Q: What does r2SCAN+rVV10 give for the reaction O-H* + SnCl2 → O-SnCl* + HCl (first ligand exchange) on hydroxylated rutile SnO2(110), with 4.7 terminal OH and 4.7 bridging OH per nm² (1.29 nm² cell) (remark: sensitive to the slab's thickness)?
A: The Bader charge of the reacting H atom at the transition state is 0.44 e, the Bader charge of the reacting Sn atom at the transition state is 1.36 e and the Bader charge of the reacting Cl atom at the transition state is -0.49 e.

Task: estimate the r2SCAN+rVV10 result for the reaction O-H* + Cu(acac)2 → O-Cu(acac)* + Hacac (first ligand exchange) on hydroxylated monoclinic HfO2(-111), with 2.3 terminal OH and 2.3 bridging OH per nm² (1.31 nm² cell) (remark: crowded by its periodic images).
Answer: Bader charge of the reacting H atom at the transition state 0.66 e and Bader charge of the reacting Cu atom at the transition state 1.26 e

Task: estimate the r2SCAN+rVV10 result for the reaction Mg-O-H* + Ti(OMe)4 → Mg-O-Ti(OMe)3* + MeOH (next cycle's ligand exchange; following O-H* + MgCp2 → O-Mg(C5H5)* + CpH and then O-Mg(C5H5)* + H2O → O-Mg(OH)* + CpH; the grafted Mg is bonded to two O and one OH of the surface) on (101) surface of α-cristobalite SiO2 with 4.9 Q³ silanols per nm² (A_cell = 1.63 nm²) (remark: the starting surface has a lower form; charges from the smooth valence density).
Answer: Bader charge of the reacting H atom at the transition state 0.64 e and Bader charge of the reacting Ti atom at the transition state 2.25 e

Task: estimate the r2SCAN+rVV10 result for the reaction N-H* + Hf(NMe2)4 → N-Hf(NMe2)3* + HNMe2 (first ligand exchange) on θ-TaN(0001) with 1 ML NH on the bulk-continuation N sites (in-plane supercell area 0.89 nm²) (remark: crowded by its periodic images; its electronic state is in doubt).
Answer: Bader charge of the reacting H atom at the transition state 0.48 e and Bader charge of the reacting Hf atom at the transition state 2.49 e

Q: What does r2SCAN+rVV10 give for the reaction AsH2* → AsH* + H* (decomposition of an adsorbed fragment; the group's H moves to a surface As atom that is three or more bonds from its site) at two bonded surface atoms (Al-AsH2 and As-H) on otherwise clean AlAs(110) surface (in-plane supercell area 1.36 nm²)?
A: The Bader charge of the reacting H atom at the transition state is -0.01 e.